1. AlIn2F9 (aluminum indium fluoride) in P-3m1, No. 164: DFT (PBEsol) (remark: doubtful: the cell and its end members may not have kept one structure) mixing enthalpy with respect to Pm-3m AlF3 and Pm-3m InF3 11.78 meV/atom